Computed values

formula & space group & system & method & remark & result \\
\hline
Al$_2$Sc & Fd$\bar{3}$m & self-supporting film (orientation (100), thickness 1.83 nm), 19-layer slab, Al-terminated on both sides & DFT (r2SCAN) & - & relaxed interlayer spacing (layers 1 and 2 from the top) 0.994 Å; relaxed interlayer spacing (layers 2 and 3 from the top) 0.893 Å; relaxed interlayer spacing (layers 3 and 4 from the top) 0.937 Å \\
HfZrO4 & Pc & Ga on Hf's site next to a vacancy of O, polar orthorhombic phase, Hf and Zr in alternate (001) planes, charge 0, spin 1/2, on the O site with 2 Hf and 1 Zr at a mean 2.11 Å, about C1 symmetry, nucleus: Ga with 5 O at 1.99 to 2.27 Å, part of the defect and with the most spin & r2SCAN on HSE06 geometries & this charge is never the stable one & quadrupole coupling eQVzz/h of ⁶⁹Ga 14.0 MHz; net spin on the atom (in its Voronoi cell) 0.425 electrons \\
IrSi & Pnma & Cl trapped at a vacancy of Si & RPBE on rescaled r2SCAN geometries & not checked against measurements; the small cell strains the interstitial, raising its energy & log10 of the vacancies per host atom needed to trap half of the Cl (100 °C) -57.1; log10 of the vacancies per host atom needed to trap half of the Cl (400 °C) -31.8; log10 of the vacancies per host atom needed to trap half of the Cl (800 °C) -20.1 \\
Mn at the Rh(111)/bcc Ta(110) coincidence interface & - & 0.75 nm² of interface per solute atom, supercell with 6:5 surface cells, rotation angle 19.5°, in-plane strains in Ta of -0.4% and -2.4% & DFT (r2SCAN) & not checked against measurements; an idealized interface, with no sites tried inside the Ta; the host has moments that may be an artifact; the conductor would break within itself first & free-surface segregation energy from a substitutional site in bulk Rh (negative if bound) (solute on the Rh fracture surface) -0.28 eV \\
the transition state for diffusion of F into the Si-terminated ZrSi2(021) surface & - & axes c < a < b, 1.6 F atoms/nm², between its most stable site up to 2.58 Å deep and that 2.58 to 5.16 Å deep & rev-vdW-DF2 & the saddle leads to a state with a displaced host atom & height of F above the clean surface's top atoms -3.45 Å; distance from F to the nearest Si 1.72 Å; distance from F to the nearest Zr 2.14 Å; Bader charge of F -0.94 e \\
hexagonal boron nitride & - & defect pair of a vacant N site and a Be-for-B substitution (Va$_{\mathrm{N}}$–Be$_{\mathrm{B}}$), at the measured lattice, charge +1, spin 1/2, about Cs symmetry, nucleus: N with 3 B at 1.38 to 1.48 Å, 1.38 Å from the atom with the most spin, mean of 2 alike, the lower in isotropic coupling's size of 2 such & r2SCAN on HSE06 geometries & this charge is never the stable one & quadrupole coupling eQVzz/h of ¹⁴N 0.70 MHz; net spin on the atom (in its Voronoi cell) 0.016 electrons \\
wurtzite aluminium nitride & P6$_3$mc & defect pair of a Si-for-Al substitution and a Ca-for-Al substitution (Si$_{\mathrm{Al}}$–Ca$_{\mathrm{Al}}$), charge state +1, C1 symmetry & HSE06 at r2SCAN's lattice & - & mean distance from Si to 2 N neighbours (for the defect's Si) 1.744 Å \\
carbon (C) & Fd$\bar{3}$m & substitutional Co atom (Co$_{\mathrm{C}}$), charge 0, spin 1/2, about C2v symmetry, nucleus: C with 4 C at 1.51 to 1.55 Å, 2.62 Å from the atom with the most spin, mean of 4 alike & hybrid DFT (HSE06) & - & principal ¹³C hyperfine value (smallest in size) 8.59 MHz; principal ¹³C hyperfine value (middle in size) 9.22 MHz; principal ¹³C hyperfine value (largest in size) 13.7 MHz; core-polarization part of the isotropic ¹³C hyperfine coupling -1.27 MHz \\
theta-aluminum(III) oxide & - & defect pair of a vacant Al site and a N-for-O substitution (Va$_{\mathrm{Al}}$–N$_{\mathrm{O}}$), charge -2, spin 1, on the Al site with 4 O at a mean 1.77 Å and the O site with 3 Al at a mean 1.83 Å, about Cs symmetry, nucleus: Al with 6 O at 1.81 to 2.08 Å, part of the defect, 6.33 Å from the atom with the most spin & PBEsol on HSE06 geometries & - & quadrupole coupling eQVzz/h of ²⁷Al -11.4 MHz; net spin on the atom (in its Voronoi cell) 0.000 electrons \\
excess K atom in non-crystalline TeO$_2$ & - & total charge +1, sample mean over the set of cells & PBEsol on r2SCAN geometries & not checked against measurements; a learned potential made the glass; a lower path may be missing & barrier to migrate 10 Å from its lowest site 1.52 eV \\
loss of one H atom from adsorbed CH$_3$CH$_2$OH to the Mo(110) surface, leaving CH$_2$CH$_2$OH* and H*, at a CH$_2$CHCH$_2$ precoverage of 2.7 per nm² & - & slab cell with a surface area of 1.12 nm² & harmonic transition-state theory on optB88-vdW//rev-vdW-DF2 & the same calculation in rev-vdW-DF2 missed its lab check on clean surfaces' barriers & log10 of the forward rate constant in s⁻¹ (200 °C) 5.7; log10 of the forward rate constant in s⁻¹ (300 °C) 6.9; log10 of the forward rate constant in s⁻¹ (400 °C) 7.7; log10 of the backward rate constant in s⁻¹ (300 °C, per site at unit coverages) 4.1 \\
4H-carborundum & - & defect pair of a Mg-for-Si substitution and C on the Si site (Mg$_{\mathrm{Si}}$–C$_{\mathrm{Si}}$), 4H polytype, charge +1, Cs symmetry, local vibrational mode: the 4th highest of 4, mostly of atoms other than the defect's C, in a phonon gap & DFT (r2SCAN) & its lab check passed, but had no case like this; the ground state's spin is unsure & harmonic wavenumber 658 cm-1; harmonic wavenumber (¹³C in place of ¹²C at the defect's C) 657 cm-1 \\
the aqueous oxidation of the Ge-Ge bond of Ge(GeH3)(SiH3)(OH)-GeH3 (a cluster model of SiGe) by peracetic acid & - & 3 further explicit waters, etchant at 1 mol/L, one-step oxidation & r2SCAN-D4/SMD//B3LYP-D4 & this method missed its lab check & Gibbs energy of the transition state relative to the separated reactants (2 Ge-O bonds form, Ge-Ge breaks, O-O breaks and H transfer, 25 °C) 79.4 kJ/mol \\
pristine (010) facet of Pnma NiSi (smallest lattice constant b) & - & surface Si atom (bonded to 4 Ni and Si, and to In of the adsorbate; level with the adsorbate-free surface's top heavy atom) beside intact adsorbed InCl3, adsorbed at a surface density of 0.89 × 10¹⁴ per cm² & RPBE ΔSCF on r2SCAN+rVV10 geometries & its lab check passed, but had no case like this; the thin slab distorts; the surface is metastable, as it has a lower form; partly dissociated, with a bond stretched by over 18%; at best metastable, as a reacted form is lower & core-level Si 2p3/2 binding energy (from the Fermi level, calibrated to one measured line) 99.44 eV; core-level Si 2p3/2 binding-energy shift (relative to the substrate's own line) -0.23 eV \\
SiHI$_2$ adsorbed on Si-terminated Mo$_3$Si(110) precovered with 14.8 F per nm² & - & slab cell with a surface area of 1.35 nm² & rev-vdW-DF2 & this method missed its lab check on clean surfaces; the surface itself rearranges; the layer rearranges into a higher form than its reference, and a lower one may exist; the layer has a lower arrangement that the search missed; may include a further rebuilding of the surface & formation energy (against HI(g), SiH4(g) and H2(g)) -1.45 eV \\
reaction Al(acac)I* → Al(acac)* + I* on Al-terminated Ni2Al3(10-11) & - & acac: acetylacetonate & rev-vdW-DF2 & this method puts whole depositions too far uphill & reaction energy (each species adsorbed separately) 0.03 eV \\